Simulation summary

An O atom (bonded to 2 In and 2 Zn; 2.99 Å from the defect) at interstitial H (charge -1; as a hydroxyl; nearest metals In at 2.6 Å, Zn at 2.7 Å, In at 2.7 Å, In at 2.7 Å and Zn at 2.8 Å) in amorphous indium zinc oxide with an atomic In:Zn ratio of 2:1 was studied in DFT-r2SCAN (remark: not checked against measurements; a learned potential made the glass; it may ionize in a larger cell; metals trap two of the electrons, and in HSE06 such forms are almost never as stable as charge +1; without the cell's charged background, about 0.2 eV higher per unit of positive charge; with the core hole its sign may differ), where its initial-state O 1s binding-energy shift (relative to its element's mean in the defect-free film) equals -0.50 eV and its initial-state O 1s binding-energy shift (relative to the same atom without the defect) equals -0.15 eV.
An O atom (bonded to 1 Ga and 3 Zn; 3.77 Å from the defect) at an O vacancy (charge 0; the missing O was bonded to 2 In, 1 Ga and 1 Zn; nearest metals In at 1.8 Å, Zn at 1.9 Å, Ga at 2.2 Å, In at 2.7 Å and Zn at 3.2 Å) in InGaZnO4 in the amorphous state was studied in DFT-r2SCAN (remark: not checked against measurements; a learned potential made the glass; with the core hole its sign may differ), where its initial-state O 1s binding-energy shift (relative to its element's mean in the defect-free film) equals 0.17 eV and its initial-state O 1s binding-energy shift (relative to the same atom without the defect) equals -0.01 eV.
Within DFT-r2SCAN, an O atom (bonded to 1 Ga and 3 Zn; to 1 Ga and 2 Zn without the defect; 2.60 Å from the defect) at an O vacancy holding two H (charge 0; as two H on metals; the missing O was bonded to 2 Ga and 1 Zn; nearest metals Zn at 1.9 Å, Ga at 1.9 Å, Ga at 2.1 Å, Ga at 3.0 Å and Ga at 3.1 Å) in a-InGaZnO (In:Ga:Zn = 1:1:4) (remark: not checked against measurements; a learned potential made the glass; includes a lasting rearrangement of the glass; with the core hole its sign may differ) is found to have an initial-state O 1s binding-energy shift (relative to its element's mean in the defect-free film) of 0.12 eV and an initial-state O 1s binding-energy shift (relative to the same atom without the defect) of 0.38 eV.
An O atom (bonded to 1 Ga and 2 Zn; to 1 In and 3 Zn without the defect; 2.60 Å from the defect) at interstitial H (charge -1; as a hydroxyl; nearest metals Zn at 2.4 Å, Ga at 2.4 Å, Zn at 2.6 Å, Ga at 2.9 Å and Zn at 3.2 Å) in a-InGaZnO (In:Ga:Zn = 1:3:6) was studied in DFT-r2SCAN (remark: not checked against measurements; a learned potential made the glass; it may ionize in a larger cell; metals trap two of the electrons, and in HSE06 such forms are almost never as stable as charge +1; without the cell's charged background, about 0.2 eV higher per unit of positive charge; with the core hole its sign may differ), where its initial-state O 1s binding-energy shift (relative to its element's mean in the defect-free film) equals -0.99 eV and its initial-state O 1s binding-energy shift (relative to the same atom without the defect) equals -0.76 eV.
Within DFT-r2SCAN, an O atom (bonded to 1 In and 3 Ga; 3.77 Å from the defect) at interstitial H (charge +1; as a hydroxyl; nearest metals Ga at 2.4 Å, Ga at 2.5 Å, In at 2.6 Å, In at 2.9 Å and In at 3.1 Å) in amorphous indium gallium oxide with an atomic In:Ga ratio of 1:2 (remark: not checked against measurements; a learned potential made the glass; without the cell's charged background, about 0.2 eV higher per unit of positive charge; with the core hole its sign may differ) is found to have an initial-state O 1s binding-energy shift (relative to its element's mean in the defect-free film) of 0.07 eV and an initial-state O 1s binding-energy shift (relative to the same atom without the defect) of 0.04 eV.
An O atom (neighbours Ga at 1.83 Å (which has 4 O), Ga at 1.87 Å (4 O), Ga at 1.92 Å (5 O)) in Ga2O3 in the amorphous state (pristine structure from quench run 2) was studied in DFT-r2SCAN (remark: not checked against measurements; a learned potential made the glass), where its initial-state O 1s binding-energy shift (relative to its element's mean in the defect-free film) equals -0.16 eV.
An O atom (bonded to 2 In, 1 Ga and 1 Zn; 3.28 Å from the defect) at an O vacancy (charge 0; the missing O was bonded to 1 In, 1 Ga and 2 Zn; nearest metals Zn at 1.7 Å, In at 1.7 Å, Ga at 2.0 Å, Zn at 2.4 Å and Zn at 3.5 Å) in a-InGaZnO (In:Ga:Zn = 2:1:3) was studied in DFT-r2SCAN (remark: not checked against measurements; a learned potential made the glass; it may ionize in a larger cell; includes a lasting rearrangement of the glass; with the core hole its sign may differ), where its initial-state O 1s binding-energy shift (relative to its element's mean in the defect-free film) equals -0.08 eV and its initial-state O 1s binding-energy shift (relative to the same atom without the defect) equals -0.23 eV.
An O atom (bonded to 3 In; 3.04 Å from the defect) at an O vacancy holding one H (charge -1; as H on metal; the missing O was bonded to 3 In; nearest metals In at 1.8 Å, In at 1.9 Å, In at 2.2 Å, In at 3.5 Å and In at 3.5 Å) in amorphous In2O3 was studied in DFT-r2SCAN (remark: not checked against measurements; a learned potential made the glass; it may ionize in a larger cell; metals trap two of the electrons, and in HSE06 such forms are almost never as stable as charge +1; without the cell's charged background, about 0.2 eV higher per unit of positive charge; with the core hole its sign may differ), where its initial-state O 1s binding-energy shift (relative to its element's mean in the defect-free film) equals 0.16 eV and its initial-state O 1s binding-energy shift (relative to the same atom without the defect) equals 0.30 eV.
Within DFT-r2SCAN, an O atom (bonded to 1 Ga and 2 Zn; 3.28 Å from the defect) at an O vacancy (charge +2; the missing O was bonded to 3 Ga; nearest metals Ga at 2.2 Å, Ga at 2.2 Å, Ga at 2.8 Å, Ga at 3.3 Å and Zn at 3.4 Å) in amorphous gallium zinc oxide with an atomic Ga:Zn ratio of 2:1 (remark: not checked against measurements; a learned potential made the glass; includes a lasting rearrangement of the glass; without the cell's charged background, about 0.2 eV higher per unit of positive charge; with the core hole its sign may differ) is found to have an initial-state O 1s binding-energy shift (relative to its element's mean in the defect-free film) of -0.67 eV and an initial-state O 1s binding-energy shift (relative to the same atom without the defect) of -0.07 eV.
An O atom (bonded to 2 In and 1 Zn; 3.95 Å from the defect) at an O vacancy (charge +2; the missing O was bonded to 2 In and 1 Zn; nearest metals In at 2.3 Å, In at 2.4 Å, Zn at 2.8 Å, In at 2.8 Å and In at 3.1 Å) in a-InGaZnO (In:Ga:Zn = 2:1:2) was studied in DFT-r2SCAN (remark: not checked against measurements; a learned potential made the glass; without the cell's charged background, about 0.2 eV higher per unit of positive charge; with the core hole its sign may differ), where its initial-state O 1s binding-energy shift (relative to its element's mean in the defect-free film) equals -0.27 eV and its initial-state O 1s binding-energy shift (relative to the same atom without the defect) equals 0.18 eV.
An O atom (bonded to 1 Ga and 2 Zn; 3.78 Å from the defect) at interstitial H (charge -1; as H on metal; nearest metals Ga at 1.6 Å, Zn at 2.0 Å, In at 2.7 Å, Zn at 3.0 Å and Zn at 3.3 Å) in a-InGaZnO (In:Ga:Zn = 4:2:3) was studied in DFT-r2SCAN (remark: not checked against measurements; a learned potential made the glass; usually not the lowest form at this charge; without the cell's charged background, about 0.2 eV higher per unit of positive charge; with the core hole its sign may differ), where its initial-state O 1s binding-energy shift (relative to its element's mean in the defect-free film) equals -0.43 eV and its initial-state O 1s binding-energy shift (relative to the same atom without the defect) equals -0.02 eV.
An O atom (bonded to 2 In, 1 Ga and 2 Zn; 3.97 Å from the defect) at interstitial H (charge -1; as H on metal; nearest metals Ga at 1.6 Å, Ga at 2.4 Å, In at 2.4 Å, Zn at 2.5 Å and Zn at 3.2 Å) in a-InGaZnO (In:Ga:Zn = 1:1:2) was studied in DFT-r2SCAN (remark: not checked against measurements; a learned potential made the glass; usually not the lowest form at this charge; without the cell's charged background, about 0.2 eV higher per unit of positive charge; with the core hole its sign may differ), where its initial-state O 1s binding-energy shift (relative to its element's mean in the defect-free film) equals -0.03 eV and its initial-state O 1s binding-energy shift (relative to the same atom without the defect) equals -0.02 eV.
Within DFT-r2SCAN, an O atom (bonded to 3 Ga; 2.91 Å from the defect) at interstitial H (charge -1; as a hydroxyl; nearest metals Ga at 2.4 Å, Ga at 2.7 Å, In at 2.7 Å, Ga at 2.9 Å and Ga at 3.6 Å) in amorphous indium gallium oxide with an atomic In:Ga ratio of 1:5 (remark: not checked against measurements; a learned potential made the glass; metals trap two of the electrons, and in HSE06 such forms are almost never as stable as charge +1; includes a lasting rearrangement of the glass; without the cell's charged background, about 0.2 eV higher per unit of positive charge; with the core hole its sign may differ) is found to have an initial-state O 1s binding-energy shift (relative to its element's mean in the defect-free film) of -0.52 eV and an initial-state O 1s binding-energy shift (relative to the same atom without the defect) of -0.33 eV.
An O atom (bonded to 1 In and 2 Ga; 3.87 Å from the defect) at an O vacancy holding two H (charge +2; as one H on metal and a hydroxyl; the missing O was bonded to 1 In, 1 Ga and 2 Zn; nearest metals Ga at 1.7 Å, Zn at 2.1 Å, Zn at 2.3 Å, In at 2.8 Å and Ga at 3.5 Å) in amorphous In-Ga-Zn oxide (In:Ga:Zn = 1:3:2) was studied in DFT-r2SCAN (remark: not checked against measurements; a learned potential made the glass; without the cell's charged background, about 0.2 eV higher per unit of positive charge; with the core hole its sign may differ), where its initial-state O 1s binding-energy shift (relative to its element's mean in the defect-free film) equals 0.17 eV and its initial-state O 1s binding-energy shift (relative to the same atom without the defect) equals 0.24 eV.
Within DFT-r2SCAN, an O atom (bonded to 3 In and 1 Zn; 3.96 Å from the defect) at an O vacancy holding two H (charge +2; as one H on metal and a hydroxyl; the missing O was bonded to 2 In, 1 Ga and 1 Zn; nearest metals In at 1.6 Å, Ga at 2.4 Å, In at 2.5 Å, Zn at 2.8 Å and In at 3.7 Å) in amorphous In-Ga-Zn oxide (In:Ga:Zn = 4:1:1) (remark: not checked against measurements; a learned potential made the glass; without the cell's charged background, about 0.2 eV higher per unit of positive charge; with the core hole its sign may differ) is found to have an initial-state O 1s binding-energy shift (relative to its element's mean in the defect-free film) of 0.20 eV and an initial-state O 1s binding-energy shift (relative to the same atom without the defect) of 0.24 eV.
Within DFT-r2SCAN, an O atom (bonded to 2 In and 1 Zn; 2.64 Å from the defect) at an O vacancy (charge 0; the missing O was bonded to 2 In and 2 Zn; nearest metals In at 1.6 Å, Zn at 1.8 Å, Zn at 2.1 Å, In at 2.3 Å and Ga at 3.7 Å) in a-InGaZnO (In:Ga:Zn = 5:1:6) (remark: not checked against measurements; a learned potential made the glass; with the core hole its sign may differ) is found to have an initial-state O 1s binding-energy shift (relative to its element's mean in the defect-free film) of -0.16 eV and an initial-state O 1s binding-energy shift (relative to the same atom without the defect) of 0.21 eV.
An O atom (bonded to 1 In, 1 Ga and 2 Zn; 2.87 Å from the defect) at an O vacancy holding two H (charge +2; as one H on metal and a hydroxyl; the missing O was bonded to 1 In, 1 Ga and 1 Zn; nearest metals Ga at 1.8 Å, Zn at 2.1 Å, In at 2.1 Å, Ga at 3.0 Å and Zn at 3.6 Å) in a-InGaZnO (In:Ga:Zn = 2:1:1) was studied in DFT-r2SCAN (remark: not checked against measurements; a learned potential made the glass; includes a lasting rearrangement of the glass; without the cell's charged background, about 0.2 eV higher per unit of positive charge; with the core hole its sign may differ), where its initial-state O 1s binding-energy shift (relative to its element's mean in the defect-free film) equals 0.57 eV and its initial-state O 1s binding-energy shift (relative to the same atom without the defect) equals 0.27 eV.
Within DFT-r2SCAN, an O atom (of a hydroxyl; neighbours In at 2.18 Å (which has 6 O), In at 2.21 Å (5 O), In at 2.24 Å (6 O); H at 0.988 Å; 0.99 Å from the defect) at interstitial H (charge +1; as a hydroxyl; nearest metals In at 2.5 Å, In at 2.6 Å, In at 2.8 Å, In at 2.9 Å and In at 2.9 Å) in amorphous indium gallium oxide with an atomic In:Ga ratio of 3:1 (remark: not checked against measurements; a learned potential made the glass; without the cell's charged background, about 0.2 eV higher per unit of positive charge; with the core hole its sign may differ) is found to have an initial-state O 1s binding-energy shift (relative to its element's mean in the defect-free film) of 1.20 eV and an initial-state O 1s binding-energy shift (relative to the same atom without the defect) of 1.76 eV.
Within DFT-r2SCAN, an O atom (bonded to 1 Ga and 2 Zn; 2.51 Å from the defect) at interstitial H (charge -1; as H on metal; nearest metals Zn at 1.6 Å, Zn at 1.8 Å, Zn at 2.6 Å, Ga at 2.9 Å and Zn at 3.2 Å) in amorphous gallium zinc oxide with an atomic Ga:Zn ratio of 1:5 (remark: not checked against measurements; a learned potential made the glass; usually not the lowest form at this charge; without the cell's charged background, about 0.2 eV higher per unit of positive charge; with the core hole its sign may differ) is found to have an initial-state O 1s binding-energy shift (relative to its element's mean in the defect-free film) of -0.69 eV and an initial-state O 1s binding-energy shift (relative to the same atom without the defect) of -0.34 eV.
An O atom (bonded to 1 In and 2 Ga; to 2 Ga without the defect; 2.56 Å from the defect) at interstitial H (charge -1; as H on metal; nearest metals In at 1.7 Å, Zn at 2.8 Å, In at 3.1 Å, Ga at 3.2 Å and Ga at 3.2 Å) in a-InGaZnO (In:Ga:Zn = 3:2:1) was studied in DFT-r2SCAN (remark: not checked against measurements; a learned potential made the glass; usually not the lowest form at this charge; without the cell's charged background, about 0.2 eV higher per unit of positive charge; with the core hole its sign may differ), where its initial-state O 1s binding-energy shift (relative to its element's mean in the defect-free film) equals -0.34 eV and its initial-state O 1s binding-energy shift (relative to the same atom without the defect) equals -0.33 eV.
Within DFT-r2SCAN, an O atom (bonded to 3 In; 2.47 Å from the defect) at an O vacancy holding two H (charge +2; as one H on metal and a hydroxyl; the missing O was bonded to 3 In; nearest metals In at 1.8 Å, In at 2.5 Å, In at 2.7 Å, Zn at 3.3 Å and In at 3.5 Å) in a-InGaZnO (In:Ga:Zn = 3:1:1) (remark: not checked against measurements; a learned potential made the glass; without the cell's charged background, about 0.2 eV higher per unit of positive charge; with the core hole its sign may differ) is found to have an initial-state O 1s binding-energy shift (relative to its element's mean in the defect-free film) of -0.39 eV and an initial-state O 1s binding-energy shift (relative to the same atom without the defect) of -0.12 eV.
Within DFT-r2SCAN, an O atom (bonded to 2 In and 1 Ga; 2.78 Å from the defect) at an O vacancy (charge +2; the missing O was bonded to 4 In; nearest metals In at 2.0 Å, In at 2.3 Å, In at 2.4 Å, In at 2.4 Å and Ga at 3.3 Å) in amorphous In-Ga-Zn oxide (In:Ga:Zn = 3:1:2) (remark: not checked against measurements; a learned potential made the glass; includes a lasting rearrangement of the glass; without the cell's charged background, about 0.2 eV higher per unit of positive charge; with the core hole its sign may differ) is found to have an initial-state O 1s binding-energy shift (relative to its element's mean in the defect-free film) of 0.51 eV and an initial-state O 1s binding-energy shift (relative to the same atom without the defect) of 0.05 eV.
An O atom (bonded to 3 In and 1 Ga; 3.70 Å from the defect) at interstitial H (charge +1; as a hydroxyl; nearest metals In at 2.5 Å, In at 2.6 Å, In at 2.8 Å, In at 2.9 Å and In at 2.9 Å) in a-InGaZnO (In:Ga:Zn = 10:1:1) was studied in DFT-r2SCAN (remark: not checked against measurements; a learned potential made the glass; the structure isn't a minimum in HSE06; includes a lasting rearrangement of the glass; without the cell's charged background, about 0.2 eV higher per unit of positive charge; with the core hole its sign may differ), where its initial-state O 1s binding-energy shift (relative to its element's mean in the defect-free film) equals 0.56 eV and its initial-state O 1s binding-energy shift (relative to the same atom without the defect) equals 0.41 eV.
Within DFT-r2SCAN, an O atom (bonded to 2 In and 2 Zn; 2.86 Å from the defect) at an O vacancy (charge +2; the missing O was bonded to 3 In and 1 Zn; nearest metals In at 2.3 Å, Zn at 2.5 Å, In at 2.7 Å, In at 3.2 Å and In at 3.3 Å) in amorphous In-Zn oxide (In:Zn = 1:2) (remark: not checked against measurements; a learned potential made the glass; without the cell's charged background, about 0.2 eV higher per unit of positive charge; with the core hole its sign may differ) is found to have an initial-state O 1s binding-energy shift (relative to its element's mean in the defect-free film) of 0.42 eV and an initial-state O 1s binding-energy shift (relative to the same atom without the defect) of 0.30 eV.